| crystal | space group | system | functional | remark | result |
|---|---|---|---|---|---|
| ReMoS2Te2 | P3m1 | Bi(Te) (next to 3 Re), 1 in every 8 substituted | PBE+D3(BJ) | - | near-Fermi-level density of states (DOS, window half-width ≈ 0.4 eV) 0.319 states/eV per atom |
| ordered Hf0.5Ti0.5Si2 | P21/m | Hf(Ti)^×, 24-atom supercell | r2SCAN | - | near-Fermi-level density of states (DOS, window half-width ≈ 0.4 eV) 0.231 states/eV per atom |
| NbSeTe | P-6m2 | Se(Te)^×, 24-atom supercell | PBE | doubtful | near-Fermi-level density of states (DOS, window half-width ≈ 0.4 eV) 0.790 states/eV per atom |
| AgTe2Se | I4/mmm | - | r2SCAN+D4 | doubtful | near-Fermi-level density of states (DOS, window half-width ≈ 0.4 eV) 0.450 states/eV per atom |
| Si4GeCSn2 | Cm | - | PBEsol | - | near-Fermi-level density of states (DOS, window half-width ≈ 0.4 eV) 0.145 states/eV per atom; formation energy referenced to the Cm phases of Si2GeSn and Si2CSn 9.774 meV per atom |
| Ti2Ta2NbVC6 | Amm2 | Va(C)^× (site 5 of 6), 24-atom supercell | PBEsol | doubtful: it relaxed to a cell whose proportions differ from the given one's by over 8% | near-Fermi-level density of states (DOS, window half-width ≈ 0.4 eV) 0.390 states/eV per atom |
| α-tantalum hemicarbide | P-3m1 | P(C), 1 in every 9 substituted | rev-vdW-DF2 | - | near-Fermi-level density of states (DOS, window half-width ≈ 0.4 eV) 0.313 states/eV per atom |
| NbSnS4 | P-3m1 | - | optB88-vdW | - | near-Fermi-level density of states (DOS, window half-width ≈ 0.4 eV) 0.325 states/eV per atom |
| AgCu2Sn | Amm2 | - | MS2 | - | near-Fermi-level density of states (DOS, window half-width ≈ 0.4 eV) 0.257 states/eV per atom |
| ZrTi2N3 | P-3m1 | Ta(Zr), 1 in every 4 substituted | PBEsol | - | near-Fermi-level density of states (DOS, window half-width ≈ 0.4 eV) 0.378 states/eV per atom |
| HfNbO4 | P-4m2 | Si(Hf), 1 in every 4 substituted | PBE | - | near-Fermi-level density of states (DOS, window half-width ≈ 0.4 eV) 0.412 states/eV per atom |
| ZrTiB4 | Immm | - | PBE | - | near-Fermi-level density of states (DOS, window half-width ≈ 0.4 eV) 0.123 states/eV per atom; Drude plasma energy ħω_p averaged over directions 3.967 eV; orientation-averaged ρλ product 22.60 10⁻¹⁶ Ω m²; formation energy referenced to the P6/mmm phases of TiB2 and ZrB2 45.09 meV per atom |
| TaMo3S6Se2 | Pm | - | LDA | doubtful: the average over energy may be far from the value at the Fermi level itself, and can even change the other way | near-Fermi-level density of states (DOS, window half-width ≈ 0.4 eV) 0.259 states/eV per atom |
| Li6CoCl8 | I4/mmm | - | PBEsol | doubtful | near-Fermi-level density of states (DOS, window half-width ≈ 0.4 eV) 0.263 states/eV per atom; electron spin polarization in an energy window around EF -93.60 % |
| RuRhAgAl | F-43m | - | PBEsol | - | near-Fermi-level density of states (DOS, window half-width ≈ 0.4 eV) 1.095 states/eV per atom |
| C15 HfZn2 | Fd-3m | Nb substituting for Hf, 1 in 8 | PBEsol | doubtful | near-Fermi-level density of states (DOS, window half-width ≈ 0.4 eV) 0.871 states/eV per atom |
| WGe | P213 | P(Ge), P doping level: 25% | PW91 | - | near-Fermi-level density of states (DOS, window half-width ≈ 0.4 eV) 0.586 states/eV per atom |
| GdYSb2 | R-3m | - | PBE | - | near-Fermi-level density of states (DOS, window half-width ≈ 0.4 eV) 0.347 states/eV per atom; electron spin polarization in an energy window around EF -46.94 %; maximum site-projected spin moment 6.958 μ_B |
| Sn3Ge2Si | P3m1 | As(Si), 1 in every 4 substituted | PBE | - | near-Fermi-level density of states (DOS, window half-width ≈ 0.4 eV) 0.198 states/eV per atom |
| Ti2WSi6 | C222 | V(W)^×, 36-atom supercell | r2SCAN+rVV10 | - | near-Fermi-level density of states (DOS, window half-width ≈ 0.4 eV) 0.316 states/eV per atom |
| Si3C | R-3m | P(Si) (next to 3 C), P doping level: 4.17% | PBEsol | - | near-Fermi-level density of states (DOS, window half-width ≈ 0.4 eV) 0.246 states/eV per atom |
| Mn2Co21B6 | Fm-3m | - | PBEsol | - | near-Fermi-level density of states (DOS, window half-width ≈ 0.4 eV) 1.195 states/eV per atom; electron spin polarization in an energy window around EF -30.60 %; maximum site-projected spin moment 2.663 μ_B |
| Ta2WReS8 | Pmm2 | - | LDA | - | near-Fermi-level density of states (DOS, window half-width ≈ 0.4 eV) 0.220 states/eV per atom |
| WNbSe3Te | P3m1 | Te(Nb)^×, 24-atom supercell | rSCAN | - | near-Fermi-level density of states (DOS, window half-width ≈ 0.4 eV) 0.279 states/eV per atom |
| HfTaTe4 | P2/m | - | LDA | - | near-Fermi-level density of states (DOS, window half-width ≈ 0.4 eV) 0.501 states/eV per atom |
| CuGaAl | F-43m | - | PBE+D3 | - | near-Fermi-level density of states (DOS, window half-width ≈ 0.4 eV) 0.279 states/eV per atom |
| Ni3Sn-type ZrNi3 | - | Hf(Zr), Hf doping level: 16.7% | PBEsol | - | near-Fermi-level density of states (DOS, window half-width ≈ 0.4 eV) 0.346 states/eV per atom |
| PtCoO2 | R-3m | Bi(Co), 1 in every 7 substituted | r2SCAN | - | near-Fermi-level density of states (DOS, window half-width ≈ 0.4 eV) 0.303 states/eV per atom |
| BaTaNb2O6 | Amm2 | - | r2SCAN | - | near-Fermi-level density of states (DOS, window half-width ≈ 0.4 eV) 0.282 states/eV per atom |
| PdNiGe | P4/nmm | Co(Ni), Co doping level: 25% | optB88-vdW | - | near-Fermi-level density of states (DOS, window half-width ≈ 0.4 eV) 0.277 states/eV per atom |
| In2Cu | Fm-3m | V(In)^×, 24-atom supercell | PW91 | - | near-Fermi-level density of states (DOS, window half-width ≈ 0.4 eV) 0.392 states/eV per atom |
| ordered NbSe1.75Te0.25 | P3m1 | - | PBE | doubtful | near-Fermi-level density of states (DOS, window half-width ≈ 0.4 eV) 0.731 states/eV per atom |